1. orthorhombic Y2Al in Pnma, (010)-oriented surface, 7.6 Å thick layer: r2SCAN nearest-neighbor distance averaged over all atoms 3.108 Å, separation of the film's two opposite outermost atomic planes 5.393 Å, separation of the closest pair of atoms 2.989 Å
2. TiNiSi2, thin (100)-oriented layer, thickness ≈ 11 Å, indices referred to the ordered cell, Ta substituted for the outermost Ti: PBEsol nearest-neighbor distance averaged over all atoms 2.400 Å, geometric thickness (center to center of the outermost atoms) 9.205 Å, nearest-neighbor distance between a substituted site and the rest of the film 2.547 Å